DFT results

[PBEsol+U+V] Mg₄Ni₂PtO₈ (space group I4/mmm, No. 139), element: Ni: average linear-response Hubbard U = 7.52 eV, mean linear-response V (metal–ligand) = 0.76 eV, d-state share of the valence band edge calculated with PBEsol+U+V = 20 %
[PBEsol+U+V] Fe₂VO₅ (space group C2/c, No. 15), element: Fe: average linear-response Hubbard U = 6.94 eV, mean linear-response V (metal–ligand) = 1.14 eV, d-state share of the valence band edge calculated with PBEsol+U+V = 17 %
[PBEsol+U+V] K2NiMnCl6 (space group P21/c), element: Ni: average linear-response Hubbard U = 6.77 eV, mean linear-response V (metal–ligand) = 0.35 eV, d-state share of the valence band edge calculated with PBEsol+U+V = 6 %
[PBEsol+U+V] MnCr2O6 (space group P-1), element: Cr: average linear-response Hubbard U = 7.76 eV, mean linear-response V (metal–ligand) = 1.52 eV, d-state share of the valence band edge calculated with PBEsol+U+V = 10 %